Simulation summary

compound  space group  system  experiment  method  result
Co$_{2}$Al$_{5}$  P6$_{3}$/mmc  -  density = 4.329 g/cm³ (X-ray)  r2SCAN  mass density 4.46 g/cm^3; E$_{compound}$ − E$_{competing}$ phases -17 meV per atom; E$_{coh}$ 4.32 eV per atom; density of states at the Fermi level 0.12 per eV per atom
CaZnGe(0001) slab  P6$_{3}$/mmc  -  -  r2SCAN  WF 1.59 eV
TiAuAl(11-20) slab  P6$_{3}$/mmc  slab: large  -  r2SCAN  hydrogen adsorption energy calculated with the r²SCAN functional -0.735 eV
Hf3O3N2  Cmcm  -  -  HSE06  theoretical E$_{g}$ 4.58 eV
CdAlAsSe  Pmn2$_{1}$  -  -  HSE06  theoretical E$_{g}$ 1.99 eV
AgPd2Se3  P-3m1  -  -  r2SCAN+rVV10  mass density 7.70 g/cm^3; E$_{compound}$ − E$_{competing}$ phases 5 meV per atom; E$_{coh}$ 3.67 eV per atom
ScMoO$_{4}$  Pbcn  -  -  r2SCAN  average volume per atom 11.5 Å³/atom
CuAlGeSe$_{4}$  I-4  -  -  B3LYP  average volume per atom 25.1 Å³/atom
PbSc$_{2}$I$_{2}$  R-3m  -  -  r2SCAN+rVV10  net magnetic moment μ 0.00 Bohr magnetons per atom
Hf$_{2}$InGa$_{2}$  P4/mbm  -  -  r2SCAN  mass density 10.80 g/cm^3; E$_{coh}$ 4.57 eV per atom; density of states at the Fermi level 0.309 per eV per atom
rhombohedral aluminum carbide(0001) slab  -  atoms: as cut  -  band alignment in G0W0 (on r2SCAN's bands)  E$_{vac}$ − E$_{VBM}$ at the G0W0 level 4.47 eV; EA (G0W0) 2.07 eV
SrWO4  P4/nbm  -  -  r2SCAN+rVV10  E$_{ST}$ (hole) 0.732 eV; ε$_{STH}$ − ε$_{VBM}$ 2.03 eV